First-principles data

Within r2SCAN+rVV10, tetragonal Hf0.5Zr0.5O2 in P42/nmc with La at 6.25% and Si at 3.12% of the cation sites and O vacancies at 1.56% of the O sites for charge neutrality (cell and ions relaxed to zero stress, single Zr15Hf14La2SiO63 SQS cell) is found to have an average volume per cation of 33.78 Å³. Within r2SCAN+rVV10, non-polar orthorhombic HfO2 (space group Pbcn) doped with 18.8 cat.% Al and charge-balanced by oxygen vacancies on 4.69% of oxygen sites (cell and ions relaxed to zero stress, single Hf26Al6O61 SQS cell) is found to have an average volume per cation of 34.75 Å³.